crystal & symmetry & functional & result \\
\hline
TiCuGe & P$\bar{6}$2m & r2SCAN meta-GGA & absolute value of the nuclear quadrupole coupling constant of copper 1.80 MHz; highest ν$_{NQR}$(Cu) 0.999 MHz \\
Hg2OCl & C2/c & r2SCAN meta-GGA & absolute value of the nuclear quadrupole coupling constant of chlorine 16.1 MHz; highest ν$_{NQR}$(Cl) 8.88 MHz \\
CaLa$_2$Cu & P4mm & r2SCAN meta-GGA & absolute value of the nuclear quadrupole coupling constant of copper 5.24 MHz; highest ν$_{NQR}$(Cu) 2.62 MHz \\
Mg$_2$PdBi$_2$ & Ibam & r2SCAN meta-GGA & absolute value of the nuclear quadrupole coupling constant of palladium 51.3 MHz; highest ν$_{NQR}$(Pd) 13.9 MHz; V$_{zz}$ at the Bi nucleus -23.4 ×10²¹ V/m²; EFG asymmetry (Bi) 0.04; absolute value of the nuclear quadrupole coupling constant of bismuth 239 MHz; highest ν$_{NQR}$(Bi) 39.8 MHz \\
Zn2GaCr3Te8 & R-3m & r²SCAN+rVV10 & absolute value of the nuclear quadrupole coupling constant of gallium 1.89 MHz; highest ν$_{NQR}$(Ga) 0.943 MHz; V$_{zz}$ at the Cr nucleus 1.08 ×10²¹ V/m²; EFG asymmetry (Cr) 0.95; absolute value of the nuclear quadrupole coupling constant of chromium 3.90 MHz; highest ν$_{NQR}$(Cr) 2.23 MHz \\
CsAcMnTe3 & P21/m & r²SCAN+rVV10 & absolute value of the nuclear quadrupole coupling constant of manganese 17.8 MHz; highest ν$_{NQR}$(Mn) 5.17 MHz; V$_{zz}$ at the Ac nucleus 10.3 ×10²¹ V/m²; EFG asymmetry (Ac) 0.00 \\
Cs2 Ga1 Li1 P2 & Ibam & r²SCAN+rVV10 & absolute value of the nuclear quadrupole coupling constant of lithium 0.143 MHz; highest ν$_{NQR}$(Li) 0.072 MHz; V$_{zz}$ at the Ga nucleus -0.64 ×10²¹ V/m²; EFG asymmetry (Ga) 0.33; absolute value of the nuclear quadrupole coupling constant of gallium 2.65 MHz; highest ν$_{NQR}$(Ga) 1.35 MHz \\
C$_6$H$_5$Ag$_2$ClO$_5$S & P2$_1$/c & r²SCAN+rVV10 & absolute value of the nuclear quadrupole coupling constant of chlorine 66.8 MHz; highest ν$_{NQR}$(Cl) 33.5 MHz \\